B3LYP run on NbFeSb half-Heusler finished: calculated lowest direct bandgap = 2.48 eV